Calculations on chalcopyrite MgSiN2 (+2.4% biaxial strain in the (001) plane) with WC yield an effective mass of electrons of 0.43 mₑ. Calculations on MgSn3O4 (P4mm) (at 1 GPa) with revTPSS yield an effective mass of electrons of 0.40 mₑ. With DFT-LDA, we obtain for GeH3BCl5AsSi (P21/m) (at 1 GPa) an effective mass of electrons of 1.43 mₑ. Calculations on Al3Ga2BN6 (R3) with r2SCAN meta-GGA yield an effective mass of electrons of 0.29 mₑ. Calculations on Zn6HgS7 (R3m) with mTASK yield an effective mass of electrons of 0.34 mₑ. With HSEsol, we obtain for wurtzite AlN (P63mc) (+1.5% shear strain between [1-100] and [11-20]) an effective mass of electrons of 0.30 mₑ. With AM05, we obtain for LaBaNO (Pca21) an effective mass of electrons of 0.40 mₑ. Calculations on ordered Al0.5In0.5P0.5Sb0.5 (Pm) with MS-B86bl yield an effective mass of electrons of 0.14 mₑ. With OFR2, we obtain for ordered Ga0.6Al0.4P0.8Sb0.2 (Imm2) (+4.5% biaxial strain in the (001) plane) an effective mass of electrons of 0.17 mₑ. With DFT (PBEsol), we obtain for Al6Ba4O12Te (I-43m) an effective mass of electrons of 0.37 mₑ. With vdW-DF-cx, we obtain for C24H20ClNO2S2 (P-1) (remark: doubtful) an effective mass of electrons of 6.47 mₑ. With r2SCAN meta-GGA, we obtain for RuLu2LiO6 (C2/m) (remark: doubtful) an effective mass of electrons of 1.78 mₑ. Calculations on AlScBa3O6 (Cmmm) with vdW-DF2 yield an effective mass of electrons of 0.96 mₑ. With r2SCAN meta-GGA, we obtain for Rb2CaPbBr6 (Fm-3m) (on the lattice of Cs2CaPbBr6) an effective mass of electrons of 0.46 mₑ. With r2SCAN meta-GGA, we obtain for PbSr4S5 (I4/m) (remark: doubtful) an effective mass of electrons of 0.46 mₑ. With r2SCAN+D3(BJ), we obtain for Bi2In4Se9 (P-1) an effective mass of electrons of 0.43 mₑ. Calculations on Cd2ZnS2Se (P3m1) (at 3 GPa) with r2SCAN meta-GGA yield an effective mass of electrons of 0.15 mₑ. Calculations on SnGe4Si7 (Cm) with r2SCAN meta-GGA (remark: doubtful) yield an effective mass of electrons of 0.41 mₑ. Calculations on ZnAs2Te (R3m) with PBEsol+D3 yield an effective mass of electrons of 0.19 mₑ. With r2SCAN+SOC, we obtain for TaLaO4 (Pbca) an effective mass of electrons of 0.59 mₑ. With DFT (PBEsol), we obtain for Mo2MnMgO8 (P2) (+1% biaxial strain in the (010) plane, other dimensions held) (remark: doubtful) an effective mass of electrons of 1.29 mₑ. With HSE06 hybrid DFT, we obtain for LiBaSrO6At (F-43m) an effective mass of electrons of 0.54 mₑ. Calculations on ZrS2 (P63mc) (+1% biaxial strain in the (0001) plane, other dimensions held) with r2SCAN+rVV10 yield an effective mass of electrons of 0.75 mₑ. Calculations on Zn2SrK2S4 (C2/m) with MVS yield an effective mass of electrons of 0.34 mₑ.